DFT results

At the PBE level, scheelite CaWO4 ((001) in-plane biaxial strain of -3%, no out-of-plane cell relaxation) shows an electron effective mass m* of 3.61 m_e.
According to LDA, a two-dimensional structure of Hf3S4Se2 (+1% in-plane uniaxial strain perpendicular to the shortest lattice vector) (remark: doubtful) has an electron effective mass m* of 0.41 m_e.
In the lab, WO3 (P21/c) shows an electron mass of 0.9 m_e (298 K, approximate value). According to r2SCAN, cubic WO3 [Pm-3m, cubic] (remark: doubtful) has an electron effective mass m* of 0.26 m_e.
According to LDA, orthorhombic BaSrHf2O6 [Amm2, orthorhombic] has an electron effective mass m* of 0.45 m_e.
According to r2SCAN, tetragonal KHF2 [I4/mcm, tetragonal] (+1.5% strain along the [100] axis, no transverse cell relaxation) has an electron effective mass m* of 0.57 m_e.
At the mBJ level, tetragonal VF2 [P4_2/mnm, tetragonal] ((001) plane strained biaxially by -1%) shows an electron effective mass m* of 1.79 m_e.
According to LDA, SnSi11 [R3] (remark: doubtful: the gap is so narrow that the bands may be inverted) has an electron effective mass m* of 0.27 m_e.
At the GLLB-SC level, monoclinic ordered Mg0.25Zn0.75O [Pm, monoclinic] shows an electron effective mass m* of 0.30 m_e.
According to LDA, chalcopyrite BeSiN2 [I-42d] has an electron effective mass m* of 0.35 m_e.
According to LDA, orthorhombic SbSCl [Pnma, orthorhombic] has an electron effective mass m* of 0.71 m_e.
According to rVV10, monoclinic TiSiO4 [P2/c, monoclinic] (pressurized to 16 GPa) has an electron effective mass m* of 2.23 m_e.
At the PBE level, SrAl6HfO12 [C2] (-0.75% biaxial strain in the (001) plane) shows an electron effective mass m* of 0.62 m_e.